First-principles data

Crystal & Space group & Functional & Result & expt. \\
\hline
SrMn2As2 & I4/mmm & r2SCAN & density ρ 5.28 g/cm3; formation energy with respect to competing phases -117 meV/atom; cohesive energy 3.72 eV per atom & - \\
Ba2Tl3Sn & P3m1 & r2SCAN & density ρ 7.67 g/cm3; formation energy with respect to competing phases 31 meV/atom; cohesive energy 2.80 eV per atom; N(EF) 0.60 per eV per atom & - \\
MgP4 & P21/c & r2SCAN+rVV10 & density ρ 2.52 g/cm3; formation energy with respect to competing phases -111 meV/atom; cohesive energy 3.60 eV per atom & density = 2.56 g/cm³ (CdP4 type, powder, directly measured density) \\
CoIn & P6/mmm & PBEsol & density ρ 8.60 g/cm3; formation energy with respect to competing phases 88 meV/atom; N(EF) 1.54 per eV per atom & - \\
Bi3InTe6 & R3m & r2SCAN+rVV10 & density ρ 7.35 g/cm3; formation energy with respect to competing phases 11 meV/atom; cohesive energy 2.83 eV per atom & - \\
ScIrGe & P-62m & r2SCAN & density ρ 10.46 g/cm3; formation energy with respect to competing phases 6 meV/atom; cohesive energy 6.04 eV per atom; N(EF) 0.28 per eV per atom & - \\
Ti5Ga3B & P63/mcm & r2SCAN & density ρ 5.65 g/cm3; formation energy with respect to competing phases 20 meV/atom; cohesive energy 4.83 eV per atom; N(EF) 0.53 per eV per atom & - \\
Bi4O4Se3 & Amm2 & r2SCAN+rVV10 & density ρ 8.78 g/cm3; formation energy with respect to competing phases 55 meV/atom; cohesive energy 3.66 eV per atom & - \\
Nd4HgTe3 & Cmmm & r2SCAN+rVV10 & density ρ 7.62 g/cm3; formation energy with respect to competing phases 8 meV/atom; N(EF) 0.36 per eV per atom & - \\
L12 PuAl3 & - & r2SCAN & density ρ 7.00 g/cm3; formation energy with respect to competing phases 20 meV/atom; cohesive energy 3.87 eV per atom; N(EF) 0.80 per eV per atom & density = 6.862 g/cm³ (cubic, form stable above 1483 K, X-ray density) \\
CuNiMnO4 & P4122 & r2SCAN+U & density ρ 5.67 g/cm3; formation energy with respect to competing phases 42 meV/atom & - \\
Zr2P3S & P4mm & r2SCAN & density ρ 5.01 g/cm3; formation energy with respect to competing phases 36 meV/atom; cohesive energy 5.32 eV per atom; N(EF) 0.18 per eV per atom & - \\